Computed values

C2 Mo1 Zr1 (R-3m, rhombohedral), under 9 GPa pressure by PBEsol → volume 10.9 Å³ per atom
Al1 O4 Sc1 Zn1 (R3m, rhombohedral), +1% biaxial strain parallel to (0001) by rigid-ion Morse (force field) → volume 10.8 Å³ per atom
TlYS2 (R-3m) by PBEsol → density 5.925 g/cm³, mean distance to the nearest neighbour 2.839 Å, lattice constant a 3.961 Å, lattice constant c 22.11 Å, mean distance from the Y site to its 6 nearest neighbours 2.728 Å; vs measured: a = 4.04, c = 22.47 Å (alpha-NaFeO2 type)
O2 Si1 (R32, rhombohedral) by rigid-ion Morse (force field) → shear modulus (Hill average) 23.46 GPa, Young's modulus (Hill average) 62.80 GPa, elastic constant C11 66.72 GPa, elastic constant C12 35.17 GPa, elastic constant C13 70.90 GPa, elastic constant C33 243.6 GPa; vs measured: O2 Si1 (amorphous): Young's modulus = 72.4 GPa (fiber); O2 Si1 (amorphous, fused quartz): shear modulus = 31.2 GPa (298 K)